When ScHf₅C₆ [C2/m, no. 12] is calculated with GGA-PBEsol, the V/N is 12 Å3/atom.
When a WCoGe(101̄0) slab [P6̄2m, no. 189] (5.2 Å thick layer) is calculated with PBEsol+DMFT, the theoretical band gap is 0.0 eV.
When In₇P₂As₂Sb₃ [R3m, no. 160] is calculated with PET-OMAD-S (machine-learned potential), the bulk modulus K is 48 GPa.
We ran OFR2 on La2RhIn8 [Cmmm] and found that its D(E) averaged from about 0.4 eV below to about 0.4 eV above E_F is 0.418 states/eV per atom.
When a neutral arsenic self-interstitial in SrCu₄As₂ [P4₂/mnm, no. 136] (calculated in a cell of 28 atoms) is calculated with HSE12s, the D(E) averaged from about 0.4 eV below to about 0.4 eV above E_F is 0.187 states/eV per atom.
We ran r²SCAN on Zn₂Al₂InMnS₈ [C2/m, no. 12] and found that its heat of formation is -1.0 eV/atom.
When La₃CuO₆ [P2/m, no. 10] is calculated with HSE, the V/N is 15 Å3/atom.
When ordered Mn₂CoSn₀.₅Si₀.₅ [P4̄m2, no. 115] is calculated with r²SCAN, the net spin moment is 1.9 Bohr magnetons per atom.
We ran r2SCAN+rVV10 on neutral aluminum on the manganese site in MnPd₆Al [P4/mmm, no. 123] (pure-element reservoirs, 32-atom supercell) (remark: doubtful: it includes the strain energy of another functional's geometry) and found that its formation enthalpy is -0.8 eV.
When neutral aluminum on the indium site in ordered In₀.₂₅Al₀.₇₅N [Amm2, no. 38] (pure-element reservoirs, 32-atom supercell) is calculated with HSE (remark: doubtful: it includes the strain energy of another functional's geometry), the formation enthalpy is -3.7 eV.
When Mg₃Hf₂TiPd₆ [Cmmm, no. 65] is calculated with GGA-PBEsol, the average nearest-neighbor distance around Ti (CN = 8) is 2.733 angstrom.
We ran HSE12s on Sr3Rh7Cu2 [C2/m] and found that its D(E) averaged from about 0.4 eV below to about 0.4 eV above E_F is 0.597 states/eV per atom.
When zirconium replacing scandium in ordered Sc₀.₂₅In₀.₅Ga₀.₂₅N [Cm, no. 8] (1/4 substitution) is calculated with HSE, the energy of substitution is 1.8 eV.
When a MnCr₂WO₈(1 0 0) slab [Cmmm, no. 65] (9.5 Å thick layer) is calculated with WC (remark: not the ground state), the work function Φ is 5.4 eV.
We ran HSE on lutetium replacing lead (3-fold site) in tetragonal Pb₃O₄ (1/12 substitution) (remark: doubtful: it includes the strain energy of another functional's geometry) and found that its energy of substitution is -3.6 eV.
When sulfur replacing boron (site 2 of 2) in rhombohedral MoB₂ (1/16 substitution) is calculated with r²SCAN, the D(E) averaged from about 0.4 eV below to about 0.4 eV above E_F is 0.276 states/eV per atom.